Computed values

compound; space group; case; functional; remark; result
Pt(111) with 3.7×10¹⁴ cm⁻² F adsorbed on the terrace; -; etch step *PtF + *F → PtF2(g) (the Pt is an adatom, and takes F from the terrace), in-plane supercell area: 1.07 nm2; r²SCAN+rVV10; "not checked against measurements; its electronic state is in doubt"; reaction energy (to the adsorbed product in its lowest form found) -0.41 eV
0.5 ML O(3-fold hollow)/Mo(110)-(2×1); -; Mo atom (bonded to 6 C) of intact adsorbed Mo(CO)6, surface concentration Γ = 0.89 nm⁻²; PBEsol ΔSCF on r²SCAN+rVV10 geometries; "its lab check passed, but had no case like this; at best metastable, as a reacted form is lower; less sure for a transition metal in a compound"; "core-level Mo 3d5/2 binding energy (from the Fermi level, calibrated to one measured line) 227.88 eV; core-level Mo 3d5/2 binding-energy shift (relative to the substrate's own line) -0.01 eV"
the gas-phase ion-pair formation e⁻ + CH2FCF2 → C2HF3⁺ + H⁻ + e⁻; -; parent molecule: 1,1,2-trifluoroethyl radical; CCSD(T)//ωB97X-D3(BJ); not checked against measurements; thermochemical threshold energy at 0 K 11.16 eV
Au4Sc; #87; crystal structure from r2SCAN; HSE06; -; "ballistic conductance per area (across the (001) plane) 0.423 ×10¹⁵ S/m²; ballistic conductance per area (across the (100) plane) 0.439 ×10¹⁵ S/m²; ballistic conductance per area (across the (110) plane) 0.450 ×10¹⁵ S/m²; ballistic conductance per area (across the (101) plane) 0.453 ×10¹⁵ S/m²; ballistic conductance per area (across the (111) plane) 0.465 ×10¹⁵ S/m²"
methylated amorphous SiO2 with 2.8 × 10¹⁴ Si-CH3/cm² and 1.4 × 10¹⁴ OH/cm² (SiOCH model); -; "bis(2,4-dimethylpentadienyl)ruthenium adsorbed on a full inhibitor layer of bis(dimethylamino)dimethylsilane (bound by SiMe2(NMe2)2 + H* → SiC4H12N* + C2H7N; 0.7 per nm²), 1.45 nm² periodic slab model"; ωB97M-V//r²SCAN+rVV10; "not checked against measurements; one patch of a glass that a learned potential made; the slab may have a lower form"; molecular adsorption energy (negative if bound) -0.83 eV
Al-for-Ru substitution at the coincidence-type interphase boundary between (110)-oriented RuAl and (0001)-oriented Ti; -; one antisite atom per 1.26 nm², matched at 10:18 surface cells, rotated by 5.3°, Ti strained by -2.2% and -4.2%; RPBE; "the same calculation in r2SCAN missed its lab check; an idealized interface, with no sites tried inside the Ti; a lower structure may exist; a lower, rearranged form isn't counted; the conductor would break within itself first"; Rice-Wang change in the work of separation per antisite atom (negative if embrittling) (antisite atom on the RuAl fracture surface) -1.17 eV
amorphous InGaZnO4; -; "Ga atom (bonded to 5 O; 3.67 Å from the defect) at an O vacancy (charge 0; the missing O was bonded to 2 Ga and 1 Zn; nearest metals Ga at 1.6 Å, Zn at 1.6 Å, Ga at 1.7 Å, Zn at 3.1 Å and In at 3.3 Å)"; r2SCAN; "not checked against measurements; a learned potential made the glass; with the core hole its sign may differ"; "initial-state Ga 1s binding-energy shift (relative to its element's mean in the defect-free film) 0.43 eV; initial-state Ga 1s binding-energy shift (relative to the same atom without the defect) 0.03 eV"
diamond cubic Si; Fd-3m; Pt on Si's site next to interstitial C, charge -1, spin 1/2, about Cs symmetry, nucleus: C with 3 Si at 1.81 to 1.87 Å, part of the defect and with the most spin; HSE06; -; "isotropic ¹³C hyperfine coupling a 59.1 MHz; axial ¹³C hyperfine coupling b (A∥ = a + 2b) 50.9 MHz; net spin on the atom (in its Voronoi cell) 0.593 electrons; net s spin on the atom (in its PAW sphere) 0.018 electrons; net p spin on the atom (in its PAW sphere) 0.291 electrons"
interstitial O in a stack of monoclinic HfO2(010) between W(110) electrodes; -; 1.6 Å from the electrode's outer plane at interface 2, 9.4×10¹³ per cm²; r2SCAN; "one site in one model; only its sign was checked against measurements"; shift of the electron barrier (positive if the effective work function rises) 0.06 eV
clean Ru(0001); -; band of the Ru-O stretch of O bonded to Mo and Ru (one mode per cell) at the reacting site after the step MoOCl4 → MoOCl3* + Cl*, slab model with a cell area of 1.0 nm²; PBEsol; "such values missed their lab check in r2SCAN+rVV10; the product may have lower forms"; harmonic wavenumber 401 cm-1
tetragonal P42/nmc ZrO2 with Sc substituting 6.25% of the cation sites and charge-compensating vacancies on 1.56% of the O sites; -; in-plane lattice fixed to the polar phase's (001) plane at +1% biaxial strain, most stable orientation of this phase, one Zr30Sc2O63 special quasirandom structure; LDA; the same calculation in r2SCAN+rVV10 missed its lab check; energy relative to the polar Pca21 film 18.2 meV per formula unit
aqueous hydrolysis of the germanium model compound Ge(GeH3)(OH)2-GeH3 at the Ge-Ge bond; -; model with 3 extra explicit waters, reacting associatively in pure water; ωB97M-V/C-PCM//B3LYP-D4; "this method missed its lab check; the change with temperature is unreliable; ωB97M-V's barriers for Ge and SiGe are far above those from measured etch rates"; "log10 of the Eyring rate per bond in s⁻¹ (80 °C, in pure water) -9.2; log10 of the Eyring rate per bond in s⁻¹ (160 °C, in pure water) -6.7"